DFT results

Crystal  Space group  Case  Functional  Remark  Result
amorphous SiO2 with 4.1 OH per nm²  -  band of the symmetric Si-Cl stretch of Cl bonded to Si (one mode per cell) at the reacting site after the step O-H* + Si2Cl6 → O-Si(SiCl3)Cl2* + HCl (SiCl3 = trichlorosilyl), 1.5 nm² cell  DFT-PBEsol  not checked against measurements; one small patch, and a learned potential made the glass; the product may have lower forms; less sure, as it couples to atoms that were held; rough, from few k-points  infrared intensity (per cell, summed over both in-plane directions) 70 km/mol
low-density amorphous structure of InGaZnO4 at 5.24 grams per cubic centimetre  -  O atom (bonded to 2 In and 1 Ga; 3.55 Å from the defect) at interstitial H (charge -1; as a hydroxyl; nearest metals Zn at 2.6 Å, In at 2.7 Å, In at 2.7 Å, Ga at 3.0 Å and Ga at 3.3 Å)  DFT-r2SCAN  such values missed their lab check; a learned potential made the glass; metals trap two of the electrons, and in HSE06 such forms are almost never as stable as charge +1; includes a lasting rearrangement of the glass  quadrupole coupling C_Q of ¹⁷O 4.98 MHz; field-gradient asymmetry η 0.29
SiF3–CH3 + HF2⁻(aq) (Si–C cleavage, low-k SiCOH cluster model)  -  associative attack at 1 molar etchant, with 3 more water molecules included explicitly  ωB97M-V/C-PCM//B3LYP-D4  this method missed its lab check  Gibbs energy of the reactant complex relative to the separated reactants (25 °C) 33.5 kJ/mol; Gibbs energy of the first transition state relative to the separated reactants (Si-F forms, 25 °C) 34.7 kJ/mol; Gibbs energy of the first intermediate relative to the separated reactants (adduct, 25 °C) 11.4 kJ/mol; Gibbs energy of the second transition state relative to the separated reactants (Si-F forms and H transfer, 25 °C) 36.6 kJ/mol; Gibbs energy of the second intermediate relative to the separated reactants (adduct, 25 °C) 40.8 kJ/mol; Gibbs energy of the third transition state relative to the separated reactants (Si-C breaks and 2 H transfers, 25 °C) 113.4 kJ/mol
otherwise clean Si(001)-2×1 with one P atom in the nearest like top site not bonded to the site  -  reaction Cl* + H* → HCl(g) (recombinative desorption) at neighbouring atoms of two dimers in one row (Si-Cl and Si-H), surface cell area 2.36 nm²  r2SCAN+rVV10  this method missed its lab check on barriers; a lower path may exist; no saddle was found  activation barrier 2.86 eV
interfacial C in the Mo(110)/N-TiN(111) coincidence interface (N-terminated TiN)  -  ground-state interstitial site, one solute per 0.98 nm² of interface, 14:13 surface-cell match, rotation angle 0.8°, TiN under 0.2% and -2.7% in-plane strain  DFT-r2SCAN  not checked against measurements; an idealized interface, with no sites tried inside the TiN  segregation energy from an interstitial site in bulk Mo (negative if bound) -1.72 eV
amorphous 5:1:6 indium-gallium-zinc oxide  -  Zn atom (bonded to 4 O; 3.99 Å from the defect) at an O vacancy holding one H (charge +1; as H on metal; the missing O was bonded to 4 In; nearest metals In at 1.9 Å, In at 2.3 Å, In at 2.3 Å, In at 2.4 Å and In at 3.8 Å)  DFT-r2SCAN  such values missed their lab check; a learned potential made the glass  quadrupole coupling C_Q of ⁶⁷Zn -14.4 MHz; field-gradient asymmetry η 0.62
tungsten  Im-3m  aluminum diffusing by the vacancy mechanism, substituting for W, as a complex with a vacant W site  DFT-r2SCAN  -  Bader charge of Al (at the transition state) 1.64 e; magnetic moment of Al (at the transition state) 0.0 μB; relaxation volume (at the transition state) -6.0 Å³; shortest Al-W distance (at the transition state) 2.69 Å
disilicon dinitride oxide  Cmc21  oxygen vacancy (V_O), charge +1, spin 1/2, about Cs symmetry, nucleus: O with 2 Si at 1.62 to 1.63 Å, 3.62 Å from the atom with the most spin, mean of 2 alike  r2SCAN on HSE06 geometries  this charge is never the stable one  quadrupole coupling eQVzz/h of ¹⁷O -5.14 MHz; net spin on the atom (in its Voronoi cell) 0.003 electrons
gallium nitride  -  molybdenum at the gallium position (Mo_Ga), lowest-energy configuration for each charge state  DFT-HSE06  not checked against measurements  relaxation volume (charge +3, Fermi level at the valence band top) 8.0 Å³; relaxation volume (charge +3, Fermi level at the conduction band bottom) 26.3 Å³; slope of the formation energy with tensile biaxial strain in the (001) plane (charge +3, Fermi level at the valence band top) -248 meV/%; slope of the formation energy with tensile strain under uniaxial stress along [100] (charge +3, Fermi level at the valence band top) -84 meV/%
Si (Fd-3m) doped with 1.85 at.% substitutional Bi (9.2×10²⁰ cm⁻³)  -  periodic dopants in charge state q = 0, undoped lattice parameters from r2SCAN, w/o SOC  HSE06 on r2SCAN geometries  this method missed its lab check  optical effective mass (undoped host with as many electrons in rigid bands) 0.355 m_e; unscreened plasma energy (undoped host with as many electrons in rigid bands) 1.89 eV
the gas-phase dissociation SnHMe2 → SnHMe + CH3  -  -  CCSD(T)//ωB97X-D3(BJ)  not checked against measurements  bond dissociation energy at 0 K 1.68 eV
SiH3N(CH3)2 + CH3 → SiH3N(CH2)(CH3) + CH4 (abstraction, gas phase)  -  -  PW6B95-D3(BJ)//ωB97X-D3(BJ)  the same calculation in ωB97M-V missed its lab check on activation energies  activation enthalpy at 298 K (from separated reactants, doublet path) 25.1 kJ/mol
zinc-blende boron arsenide  -  antimony at the boron position (Sb_B), defect charge +1, spin moment 1 μB, 1×10²⁰ defects per cm³, phonon-electron scattering not included  PBEsol (partly with r2SCAN force constants) + T-matrix and Boltzmann transport  the same calculation in r2SCAN missed its lab check on dopants that give free carriers; leaves out scattering by the defect's spin or reorientation; from a small supercell, whose images affect the defect strongly  lattice thermal conductivity at 300 K (free paths limited by boundaries to 20 nm) 17.4 W/(m K); lattice thermal conductivity at 300 K (free paths limited by boundaries to 100 nm) 42.5 W/(m K); lattice thermal conductivity at 300 K (free paths limited by boundaries to 1000 nm) 72.6 W/(m K)
dissociative electron ionisation of an isolated WO2Br2 molecule giving neutral WO2Br, Br⁺ and 2 outgoing electrons  -  -  B2GP-PLYP-D3(BJ)//ωB97X-D3(BJ)  not checked against measurements  thermochemical threshold energy at 0 K 15.83 eV
a free-standing (001) film of 4 cation layers cut from monoclinic (P21/c) ZrO2  -  with 2 × (O replaced by 2 F) on each face per 27 Å² cell  r2SCAN+rVV10  not checked against measurements  mean bond length in cation layer 1 (counted from the surface, mean of both faces) 2.096 Å; mean bond length in cation layer 2 (counted from the surface, mean of both faces) 2.148 Å
first-order saddle point along the gas-phase oxidative-addition pathway from Rh(CH2CHCH2)(CO)2 + H2 to RhH2(CH2CHCH2)(CO)2  -  step 2 of the 2-step singlet mechanism  ωB97X-D3(BJ)  -  H-H distance (bond that the reaction breaks) 1.18 Å; H-H Mayer bond order (bond that the reaction breaks) 0.32; Rh-H distance (bond that the reaction forms) 1.61 Å
gaseous InMe(NH3)  -  name: ammine(methyl)indium  PBE0-D3(BJ)//ωB97X-D3(BJ)  not checked against measurements; the ion is at best metastable; a dipole-bound anion wouldn't show in this basis  adiabatic electron affinity (the anion is in loosely held pieces) 0.03 eV
the reaction CH2NCH2CH2N* → CHNCH2CH2N* + H* on Al/Ni-terminated NiAl(110)  -  -  RPBE//rev-vdW-DF2  not checked against measurements  reaction energy (each species adsorbed separately) 0.04 eV
the gas-phase dissociation GeClI2⁺ → GeClI⁺ + I  -  -  ωB97M-V//ωB97X-D3(BJ)  not checked against measurements  dissociation energy at 0 K 2.37 eV
amorphous 2:2:1 indium-gallium-zinc oxide  -  Ga atom (bonded to 5 O; 2.53 Å from the defect) at interstitial H (charge +1; as a hydroxyl; nearest metals Ga at 2.2 Å, Ga at 2.5 Å, Ga at 2.7 Å, In at 2.8 Å and Ga at 3.3 Å)  DFT-r2SCAN  not checked against measurements; a learned potential made the glass; without the cell's charged background, about 0.2 eV higher per unit of positive charge; with the core hole its sign may differ  initial-state Ga 1s binding-energy shift (relative to its element's mean in the defect-free film) 0.00 eV; initial-state Ga 1s binding-energy shift (relative to the same atom without the defect) 0.08 eV
single gas-phase pair of neutral Zr and Ba atoms  -  lowest-lying state found, central collision (b = 0), energy in the centre-of-mass frame  scalar-relativistic ωB97M-V  not checked against measurements  distance of closest approach (at 1 eV) 2.239 Å; distance of closest approach (at 3 eV) 2.077 Å; distance of closest approach (at 10 eV) 1.839 Å; distance of closest approach (at 30 eV) 1.573 Å; distance of closest approach (at 100 eV) 1.264 Å; distance of closest approach (at 300 eV) 0.978 Å
F at the coincidence interface of Mo(110) with Ti(0001)  -  one solute atom per 1.05 nm², matched at 15:14 surface cells, rotated by 0.4°, Ti strained by 1.4% and -0.6%  DFT-r2SCAN  this method missed its lab check; an idealized interface, with no sites tried inside the Ti; the partner has distorted; a lower, rearranged form isn't counted; the host has moments that may be an artifact  Rice-Wang change in the work of separation per solute atom (negative if embrittling) (solute on the Ti fracture surface) -1.84 eV; change in the work of separation per area (solute on the Ti fracture surface) -0.28 J/m²
I-covered Ti5Si3(0001) surface with Si/Ti termination (atomic I adlayer)  -  1.44 nm² surface supercell  rev-vdW-DF2  -  work function (7.6 per nm²) 4.71 eV; mean Bader charge per adsorbate (7.6 per nm²) -0.43 e; work function (9.0 per nm²) 4.90 eV; mean Bader charge per adsorbate (9.0 per nm²) -0.39 e
amorphous In-Ga-Zn oxide (In:Ga:Zn = 3:2:1)  -  O atom (bonded to 3 In at 2.07 to 2.13 Å), defect-free, quenched sample 2  DFT-r2SCAN  such values missed their lab check; a learned potential made the glass  quadrupole coupling C_Q of ¹⁷O 6.16 MHz; field-gradient asymmetry η 0.33